DFT results

DFT (r2SCAN) gives the (101) surface of Sn3GeO5 (P21) a surface energy of 0.2 J/m2.
DFT (r2SCAN) predicts that the (101) surface of Mo11OsSi24 (P1) has a surface energy of 1.8 J/m2.
r²SCAN+rVV10 predicts that F₅SbSr (010) (Pbcm, #57) has a surface energy of 0.4 J/m2.
DFT (r2SCAN) predicts that C14 Fe₂W (11-21) has a surface energy of 3.0 J/m2.
DFT (r2SCAN) gives the (001) surface of K4Be3O5 (C2/c) a surface energy of 0.4 J/m2.
DFT (r2SCAN) predicts that AgGe₁₆O₄₈Sn₇ (021) (C2, #5) has a surface energy of 0.9 J/m2.
DFT (r2SCAN) predicts that the (221) surface of Ta2CrRe (Fm-3m) has a surface energy of 3.0 J/m2.
DFT (r2SCAN) gives the (021) surface of Ni13Ga9 (C2/m) (no spin) a surface energy of 1.9 J/m2.
DFT (r2SCAN) predicts that CoHf₂V₃ (0001) (R-3m, #166) (no spin) has a surface energy of 2.9 J/m2.
r²SCAN+rVV10 gives the (001) surface plane of Cs₂RuO₄ (cesium ruthenate) (Pnma, #62) a surface energy of 0.3 J/m2.
DFT (r2SCAN) predicts that Cu₂Si₂Tm (103) (I4/mmm, #139) has a surface energy of 1.5 J/m2.
DFT (r2SCAN) gives Ag₅CdMg₄ (103) (P4/mmm, #123) a surface energy of 1.0 J/m2.